Relaxed structures from a DFT study of Ni on Ga's site at the Ga core of the 90° Shockley partial in GaAs (F-43m)

They can include metastable forms and reference structures, such as a clean host or a free molecule. Learned potentials proposed many of the starting structures, and made any amorphous part.

The defect in the dipole's cell (As288Ga287Ni, charge +1), relaxed in r2SCAN:
576
Lattice="19.6274 -19.6999 0.0151 21.968 19.6999 -0.0305 0 0 16.0337" pbc="T T T"
As 20.468 -16.827 0.038
Ga 22.737 -15.975 0.043
As 15.684 -13.556 0.034
As 22.623 -13.522 0.024
Ga 17.997 -12.726 0.029
Ga 24.886 -12.639 0.017
As 10.984 -10.29 0.038
As 17.968 -10.264 0.015
As 24.865 -10.204 0.006
Ga 13.315 -9.457 0.019
Ga 20.28 -9.435 0.01
Ga 29.494 -6.197 -0.001
Ga 8.681 -6.087 0.036
As 36.241 -3.752 0.012
As 8.707 -3.59 0.044
Ga 3.899 -2.862 0.038
Ga 11.096 -2.785 0.004
As 38.262 -0.433 0.007
Ga 35.91 0.34 0.011
Ga 1.266 0.429 0.04
As 35.457 2.8 0.027
As 7.56 3.072 0.034
Ga 30.599 3.591 0.049
Ga 37.764 3.682 0.02
As 16.64 6.135 -0.011
As 30.598 6.081 0.02
As 23.568 6.169 -0.014
As 9.819 6.317 -0.008
Ga 32.943 6.917 0.016
Ga 18.952 6.974 -0.014
Ga 25.912 6.979 -0.007
As 19.007 9.427 -0.003
As 25.965 9.448 -0.001
As 12.139 9.452 -0.015
Ga 14.436 10.245 0.013
Ga 21.316 10.262 -0.006
Ga 28.3 10.271 0.014
As 14.416 12.675 0.047
As 21.308 12.72 0.001
As 28.316 12.756 0.008
Ga 16.699 13.511 -0.002
Ga 23.618 13.548 0.001
As 23.552 16.009 0.003
Ga 18.878 16.809 0.003
Ga 31.83 -2.995 0.13
As 3.674 -0.391 0.067
As 32.316 -0.646 0.52
As 28.72 -0.468 1.904
As 34.707 -0.521 1.94
As 14.977 -0.419 1.894
As 21.931 -0.406 1.938
Ga 17.332 0.417 1.933
Ga 24.298 0.432 1.899
Ga 10.946 0.631 1.926
As 17.006 -16.835 2.044
Ga 19.299 -15.996 2.042
As 19.175 -13.541 2.03
As 26.026 -13.43 2.025
Ga 14.469 -12.782 2.039
Ga 21.468 -12.706 2.028
As 14.467 -10.295 2.03
As 21.432 -10.251 2.015
As 28.296 -10.187 2.001
Ga 16.796 -9.462 2.021
Ga 30.617 -9.462 1.996
Ga 9.82 -9.433 2.043
Ga 23.725 -9.406 2.012
As 16.841 -6.99 2.009
As 23.755 -6.958 1.999
As 30.617 -7.047 1.991
As 9.847 -6.937 2.04
Ga 19.171 -6.162 2.001
Ga 12.199 -6.147 2.004
Ga 26.059 -6.143 1.993
As 12.293 -3.675 1.976
As 19.289 -3.699 1.987
As 26.145 -3.695 1.977
As 5.135 -3.633 2.042
Ga 14.667 -2.871 1.984
Ga 21.625 -2.855 1.976
Ga 28.458 -2.922 1.974
Ga 35.131 -2.916 2.029
Ga 7.47 -2.743 2.037
Ga 39.357 0.414 2.011
As 4.243 2.884 2.035
As 17.638 2.861 1.966
As 24.606 2.877 1.964
As 10.82 3.045 1.992
Ga 34.178 3.522 2.033
Ga 19.968 3.705 1.97
Ga 26.999 3.656 1.973
Ga 6.442 3.848 2.043
Ga 13.147 3.767 1.978
As 34.103 6.034 2.015
As 27.077 6.129 1.988
As 13.23 6.201 1.989
As 20.097 6.158 1.986
Ga 29.434 6.919 2.029
Ga 15.538 6.981 1.993
Ga 22.42 6.994 1.988
Ga 8.671 7.1 1.983
As 15.572 9.419 2.008
As 29.464 9.412 2.016
As 22.478 9.453 1.998
Ga 17.866 10.255 2
Ga 24.802 10.28 2
As 17.845 12.702 2.006
As 24.807 12.748 2.004
Ga 20.138 13.534 2.003
Ga 27.134 13.589 2.009
As 20.052 15.984 2.002
Ga 22.339 16.817 1.999
As 22.086 19.28 1.993
Ga 32.904 -6.244 2.087
As 7.355 -0.246 2.103
Ga 4.848 0.47 2.058
As 31.709 2.739 2.096
As 32.878 -3.824 2.157
Ga 31.01 0.349 2.291
As 11.732 -0.427 3.94
Ga 27.616 0.393 3.885
Ga 35.857 0.375 3.942
Ga 14.026 0.452 3.94
As 20.453 -16.833 4.049
As 15.686 -13.561 4.039
As 22.615 -13.534 4.034
Ga 17.998 -12.73 4.033
Ga 24.882 -12.668 4.039
As 10.983 -10.297 4.042
As 17.97 -10.268 4.024
As 24.852 -10.232 4.02
Ga 13.31 -9.448 4.036
Ga 20.28 -9.437 4.018
Ga 27.144 -9.425 4.009
As 13.342 -6.961 4.031
As 20.316 -6.977 4.006
As 27.152 -7.003 3.998
Ga 29.47 -6.307 3.991
Ga 15.688 -6.16 4.014
Ga 8.684 -6.053 4.042
Ga 22.625 -6.136 4
As 29.466 -3.901 3.962
As 15.795 -3.688 4.007
As 22.734 -3.682 3.986
As 36.259 -3.739 4.035
As 8.708 -3.534 4.048
Ga 3.859 -2.867 4.027
Ga 11.157 -2.858 3.989
Ga 18.159 -2.873 3.996
Ga 25.052 -2.859 3.977
As 3.607 -0.4 4.011
As 18.452 -0.42 3.95
As 25.296 -0.409 3.955
As 38.241 -0.43 4.005
Ga 1.236 0.422 4.016
Ga 20.815 0.43 3.953
As 28.131 2.817 4.001
As 35.451 2.824 4.03
As 14.257 2.893 3.963
As 21.1 2.878 3.972
As 7.54 3.03 4.043
Ga 16.564 3.712 3.975
Ga 23.453 3.705 3.971
Ga 37.768 3.678 4.012
Ga 9.769 3.935 4.021
As 16.663 6.158 3.996
As 23.573 6.165 3.986
As 9.813 6.334 3.983
Ga 32.941 6.905 4.021
Ga 12.125 7.05 3.988
Ga 18.97 6.985 3.992
Ga 25.916 6.977 3.989
As 19.012 9.434 4.001
As 25.968 9.448 4
As 12.134 9.468 3.996
Ga 14.444 10.23 4.017
Ga 21.318 10.265 4.001
Ga 28.304 10.276 4.012
As 14.435 12.651 4.048
As 21.3 12.719 4.006
As 28.321 12.765 4.012
Ga 16.705 13.519 4.017
Ga 23.608 13.542 4.004
As 23.524 15.999 4.004
Ga 18.895 16.817 4.009
Ga 22.724 -15.986 4.055
Ga 30.577 3.58 4.093
As 30.59 6.073 4.058
Ga 31.693 -3.031 4.16
Ga 8.125 0.663 4.345
As 31.168 -0.629 4.613
Ga 10.316 0.738 5.505
As 28.873 -0.617 5.716
Ga 28.432 -3.014 5.948
Ga 13.189 3.797 5.936
As 19.164 -13.549 6.04
As 26.028 -13.466 6.048
Ga 14.51 -12.74 6.046
Ga 21.458 -12.715 6.037
As 14.488 -10.269 6.037
As 21.426 -10.259 6.024
As 28.296 -10.201 6.015
Ga 30.612 -9.456 6.019
Ga 9.819 -9.438 6.044
Ga 16.812 -9.447 6.028
Ga 23.717 -9.411 6.019
As 16.85 -6.981 6.017
As 23.747 -6.966 6.006
As 30.612 -7.034 6.017
As 9.835 -6.938 6.045
Ga 19.177 -6.156 6.011
Ga 26.053 -6.168 6.002
Ga 12.178 -6.116 6.044
As 5.041 -3.71 6.036
As 19.296 -3.694 5.999
As 26.12 -3.728 5.985
Ga 14.64 -2.897 6.032
Ga 21.628 -2.851 5.992
Ga 35.099 -2.906 6.028
Ga 7.345 -2.848 6.039
As 15.031 -0.437 5.974
As 21.886 -0.4 5.985
As 34.836 -0.45 5.984
Ga 17.404 0.427 5.985
Ga 24.231 0.444 5.971
Ga 39.36 0.41 6.008
As 17.657 2.874 5.988
As 24.577 2.885 5.987
As 10.91 3.05 5.963
Ga 19.989 3.707 5.986
Ga 26.959 3.686 5.978
Ga 34.256 3.655 6.048
As 27.061 6.149 6.002
As 34.157 6.122 6.027
As 13.249 6.22 5.986
As 20.102 6.159 5.996
Ga 29.418 6.942 6.038
Ga 15.553 7.002 6
Ga 22.425 6.983 5.994
Ga 8.674 7.078 6.001
As 15.578 9.434 6.023
As 22.468 9.438 6.004
As 29.455 9.425 6.024
Ga 17.875 10.256 6.007
Ga 24.79 10.251 6.006
As 17.853 12.698 6.015
As 24.772 12.712 6.009
Ga 20.142 13.539 6.013
Ga 27.088 13.531 6.01
As 20.054 15.99 6.016
Ga 22.341 16.823 6.012
As 22.1 19.286 6.007
As 16.983 -16.841 6.055
Ga 19.278 -16.005 6.052
Ga 32.913 -6.258 6.062
As 32.878 -3.837 6.112
As 12.232 -3.618 6.063
As 6.854 -0.42 6.123
Ga 4.554 0.43 6.097
As 31.911 2.812 6.103
As 4.229 2.882 6.05
Ga 6.461 3.799 6.054
Ga 32.523 0.412 6.345
As 10.485 -0.328 7.814
Ga 27.869 0.41 7.839
As 25.453 -0.406 7.901
As 22.616 -13.528 8.042
Ga 17.996 -12.732 8.046
Ga 24.881 -12.645 8.033
As 17.97 -10.269 8.033
As 24.864 -10.209 8.022
Ga 13.311 -9.455 8.042
Ga 20.28 -9.437 8.027
Ga 27.162 -9.398 8.016
As 13.348 -6.971 8.033
As 20.32 -6.976 8.014
As 27.184 -6.966 8.009
Ga 15.693 -6.174 8.025
Ga 29.495 -6.202 8.015
Ga 8.62 -6.14 8.048
Ga 22.631 -6.134 8.009
As 29.536 -3.766 7.991
As 36.242 -3.752 8.03
As 15.81 -3.704 8.02
As 22.749 -3.676 7.994
Ga 18.166 -2.877 8.007
Ga 10.87 -2.803 7.998
Ga 25.072 -2.845 7.985
As 18.432 -0.422 8.019
As 38.273 -0.432 8.024
Ga 35.917 0.336 8.027
Ga 20.783 0.432 7.998
Ga 14.3 0.642 7.979
As 28.17 2.848 7.955
As 35.455 2.795 8.045
As 7.618 2.898 8.014
As 21.089 2.877 8.002
As 14.249 3.026 7.996
Ga 23.442 3.71 7.996
Ga 37.761 3.675 8.039
Ga 16.599 3.754 7.997
Ga 9.813 3.866 7.969
As 30.596 6.08 8.036
As 16.672 6.188 8.008
As 23.56 6.164 8.006
As 9.819 6.278 7.995
Ga 32.943 6.913 8.03
Ga 12.125 7.021 7.996
Ga 18.982 6.997 8.004
Ga 25.904 6.966 8.011
As 12.136 9.442 7.999
As 19.014 9.442 8.014
As 25.948 9.43 8.016
Ga 14.436 10.242 8.03
Ga 28.28 10.241 8.03
Ga 21.32 10.264 8.011
As 21.298 12.716 8.018
As 28.269 12.715 8.021
Ga 16.699 13.51 8.015
Ga 23.604 13.534 8.017
As 23.516 15.99 8.02
Ga 18.88 16.809 8.021
As 20.443 -16.833 8.061
Ga 22.711 -15.982 8.055
As 15.685 -13.564 8.053
As 10.982 -10.292 8.051
As 8.555 -3.663 8.052
Ga 31.833 -2.997 8.146
Ga 3.849 -2.881 8.054
As 3.538 -0.422 8.128
Ga 1.19 0.417 8.084
Ga 8.023 0.434 8.082
Ga 30.599 3.59 8.065
As 14.415 12.673 8.063
As 32.324 -0.649 8.535
As 28.725 -0.469 9.918
Ga 24.3 0.432 9.923
As 26.033 -13.469 10.017
Ga 21.463 -12.707 10.042
As 14.469 -10.301 10.043
As 21.432 -10.252 10.03
As 28.299 -10.211 10.014
Ga 16.798 -9.468 10.037
Ga 30.617 -9.473 10.014
Ga 23.724 -9.404 10.024
As 30.617 -7.055 10.007
As 9.831 -6.951 10.043
As 16.845 -6.997 10.027
As 23.757 -6.957 10.013
Ga 19.174 -6.167 10.018
Ga 12.164 -6.098 10.009
Ga 26.062 -6.144 10.007
As 19.296 -3.704 10.008
As 26.149 -3.696 9.992
As 12.199 -3.595 9.965
Ga 14.601 -2.877 9.982
Ga 21.63 -2.856 9.996
Ga 28.462 -2.923 9.989
Ga 35.134 -2.92 10.048
As 34.715 -0.523 9.958
As 21.933 -0.407 9.971
Ga 17.293 0.428 10.016
Ga 10.892 0.67 9.965
As 4.247 2.881 10.034
As 17.62 2.869 10.018
As 24.604 2.876 9.986
As 10.857 3.074 10.02
Ga 34.177 3.52 10.05
Ga 19.962 3.703 10.006
Ga 26.998 3.653 9.992
Ga 6.474 3.797 9.977
Ga 13.166 3.804 10.05
As 34.102 6.033 10.031
As 27.074 6.125 10.007
As 13.235 6.226 10.014
As 20.09 6.156 10.013
Ga 29.433 6.914 10.047
Ga 15.545 6.994 10.02
Ga 22.414 6.986 10.012
Ga 8.678 7.069 9.996
As 15.573 9.427 10.029
As 22.466 9.443 10.018
As 29.459 9.403 10.033
Ga 17.868 10.258 10.021
Ga 24.789 10.262 10.02
As 17.843 12.703 10.026
As 24.781 12.725 10.024
Ga 20.136 13.532 10.024
Ga 27.102 13.55 10.03
As 20.045 15.981 10.026
Ga 22.331 16.813 10.027
As 16.998 -16.84 10.068
Ga 19.289 -15.998 10.064
As 19.171 -13.543 10.05
Ga 14.469 -12.787 10.055
Ga 9.818 -9.444 10.055
Ga 32.904 -6.248 10.105
As 5.069 -3.679 10.061
Ga 7.387 -2.825 10.095
As 14.856 -0.407 10.065
Ga 4.719 0.446 10.102
Ga 39.34 0.408 10.05
As 31.709 2.738 10.112
As 22.06 19.273 10.052
As 32.879 -3.827 10.174
As 7.137 -0.342 10.21
Ga 31.015 0.348 10.305
Ga 27.623 0.392 11.9
Ga 22.735 -15.977 12.049
As 22.618 -13.529 12.046
Ga 24.889 -12.671 12.028
As 17.971 -10.271 12.041
As 24.856 -10.235 12.023
Ga 13.305 -9.443 12.037
Ga 20.281 -9.44 12.033
Ga 27.148 -9.43 12.018
As 13.335 -6.954 12.016
As 20.319 -6.982 12.022
As 27.154 -7.007 12.01
Ga 29.471 -6.308 12.007
Ga 15.682 -6.157 12.018
Ga 22.628 -6.141 12.015
As 29.467 -3.902 11.978
As 15.774 -3.686 11.997
As 22.739 -3.687 12.002
As 8.696 -3.606 12.05
Ga 18.141 -2.879 11.999
Ga 25.056 -2.862 11.993
Ga 11.081 -2.778 12.007
As 18.424 -0.425 11.999
As 25.307 -0.412 11.97
As 38.227 -0.433 12.041
Ga 20.799 0.427 11.978
Ga 35.849 0.375 11.966
As 28.134 2.817 12.018
As 14.167 2.884 12.047
As 21.092 2.873 12.002
As 7.56 3.073 12.015
Ga 16.501 3.693 12.025
Ga 23.449 3.701 11.993
Ga 37.765 3.678 12.033
As 16.636 6.142 12.025
As 23.568 6.16 12.008
As 9.819 6.318 12.006
Ga 32.941 6.905 12.037
Ga 12.121 7.048 12.028
Ga 18.95 6.974 12.017
Ga 25.912 6.97 12.01
As 19.002 9.425 12.022
As 25.961 9.439 12.019
As 12.133 9.466 12.018
Ga 14.442 10.226 12.042
Ga 21.31 10.259 12.023
Ga 28.296 10.262 12.031
As 21.296 12.714 12.028
As 28.308 12.745 12.028
Ga 16.704 13.516 12.039
Ga 23.605 13.537 12.029
As 23.524 15.996 12.032
Ga 18.892 16.815 12.034
As 20.463 -16.83 12.066
As 15.685 -13.562 12.057
Ga 17.997 -12.731 12.051
As 10.981 -10.298 12.057
Ga 8.674 -6.101 12.054
As 36.257 -3.743 12.057
Ga 3.864 -2.879 12.07
As 3.605 -0.41 12.095
Ga 1.228 0.424 12.073
Ga 13.667 0.471 12.075
As 35.449 2.824 12.05
Ga 30.579 3.58 12.111
Ga 9.814 3.915 12.101
As 30.59 6.072 12.076
As 14.434 12.648 12.069
Ga 31.694 -3.032 12.177
As 11.185 -0.302 12.164
Ga 8.186 0.735 12.204
As 31.169 -0.629 12.628
As 28.875 -0.619 13.733
As 26.035 -13.425 14.046
As 14.485 -10.264 14.043
As 21.428 -10.258 14.04
As 28.3 -10.188 14.029
Ga 16.809 -9.444 14.04
Ga 23.721 -9.418 14.029
Ga 30.616 -9.447 14.039
As 16.846 -6.98 14.023
As 23.748 -6.972 14.02
As 30.613 -7.028 14.035
Ga 19.174 -6.159 14.021
Ga 26.053 -6.171 14.015
Ga 12.188 -6.125 14.033
As 19.289 -3.7 14.003
As 26.121 -3.731 14
As 12.247 -3.646 14.018
Ga 28.432 -3.015 13.964
Ga 14.626 -2.881 14.015
Ga 21.624 -2.858 14.003
Ga 35.096 -2.905 14.047
As 14.896 -0.423 13.996
As 21.899 -0.408 13.99
As 34.827 -0.449 14.005
Ga 17.284 0.414 13.998
Ga 24.239 0.441 13.982
Ga 39.355 0.415 14.037
Ni 9.825 0.516 14.01
As 10.706 2.773 14.024
As 4.255 2.914 14.049
As 17.621 2.854 14.013
As 24.583 2.882 14.002
Ga 12.973 3.688 14.024
Ga 19.959 3.697 14.007
Ga 26.962 3.686 13.995
Ga 6.473 3.854 14.041
As 13.191 6.141 14.018
As 27.063 6.149 14.02
As 34.156 6.125 14.044
As 20.09 6.151 14.016
Ga 15.498 6.953 14.03
Ga 22.417 6.982 14.014
Ga 8.689 7.095 14.018
As 15.558 9.399 14.045
As 22.47 9.44 14.023
As 29.457 9.426 14.042
Ga 17.857 10.236 14.028
Ga 24.795 10.26 14.026
As 17.847 12.684 14.035
As 24.791 12.726 14.03
Ga 20.137 13.532 14.034
Ga 27.114 13.551 14.034
As 20.056 15.986 14.038
Ga 22.345 16.821 14.039
As 22.096 19.284 14.047
As 16.991 -16.835 14.074
Ga 19.291 -16.001 14.069
As 19.168 -13.545 14.058
Ga 14.508 -12.735 14.059
Ga 21.463 -12.713 14.052
Ga 9.821 -9.441 14.064
As 9.846 -6.946 14.059
Ga 32.913 -6.255 14.081
As 32.876 -3.835 14.131
As 5.102 -3.679 14.064
Ga 7.455 -2.884 14.067
As 7.192 -0.424 14.113
Ga 4.72 0.494 14.077
As 31.91 2.813 14.121
Ga 34.254 3.658 14.067
Ga 29.419 6.943 14.057
Ga 32.518 0.414 14.363
As 11.211 -0.323 15.78
As 25.455 -0.409 15.915
Ga 27.87 0.408 15.855
Ga 27.161 -9.39 16.031
As 13.355 -6.981 16.033
As 20.317 -6.975 16.03
As 27.182 -6.96 16.026
Ga 15.695 -6.169 16.032
Ga 22.63 -6.139 16.024
As 29.533 -3.762 16.009
As 15.806 -3.704 16.011
As 22.745 -3.68 16.008
Ga 18.159 -2.882 16.01
Ga 25.068 -2.848 15.999
As 18.441 -0.429 15.979
Ga 13.728 0.446 15.963
Ga 20.784 0.428 15.986
Ga 8.225 0.733 15.978
As 28.172 2.847 15.972
As 14.162 2.877 15.995
As 21.095 2.874 16.005
Ga 16.496 3.686 16.009
Ga 23.446 3.713 16.006
Ga 9.813 3.912 15.953
Ga 12.125 7.035 16.012
